anatase-type SnO2 (I41/amd) by revTPSS → calculated energy band gap 1.65 eV [expt.: SnO2 (P42/mnm): band gap = 3.62 eV (300 K)]